Simulation summary

r²SCAN run on Pb2GaTaO6 [R3, #146] finished: mean electron mass = 0.35 m_e
r²SCAN+rVV10 run on α-HgS finished: mean electron mass = 0.53 m_e; vs expt.: HgS (zinc blende, F-43m): electron mass 0.05 m_e
r²SCAN+rVV10 run on beta-Li2TiO3 [C2/c] finished: mean electron mass = 2.16 m_e
r²SCAN run on 2H-LiNbS2 [P63/mmc, #194] finished: mean electron mass = 0.60 m_e
r²SCAN+rVV10 run on Ba2ZnTeO6 [R-3m, #166] finished: mean electron mass = 0.40 m_e
r²SCAN run on TlCuMnSe2 [I-4m2] finished: mean electron mass = 0.39 m_e
r²SCAN run on Li3FeN2 [Ibam, #72] finished: mean electron mass = 4.69 m_e
r²SCAN run on CsNaO [P4/nmm, #129] finished: mean electron mass = 0.43 m_e
r²SCAN run on CaZn2O3 [Cmc21, #36] finished: mean electron mass = 0.35 m_e
r²SCAN run on AgBiTe2 [R-3m] finished: mean electron mass = 0.17 m_e
r²SCAN run on AuBr [P42/ncm, #138] finished: mean electron mass = 0.63 m_e
r²SCAN run on SrGaAlO4 [P21, #4] finished: mean electron mass = 0.42 m_e
r²SCAN run on TlPt2S3 [P-3m1, #164] finished: mean electron mass = 0.52 m_e
r²SCAN run on GaSiS [R-3m] finished: mean electron mass = 0.26 m_e
r²SCAN run on Ruddlesden–Popper Li2SrNb2O7 [I4/mmm, #139] finished: mean electron mass = 0.46 m_e
r²SCAN run on CaB2C2 [I4/mcm] finished: mean electron mass = 0.62 m_e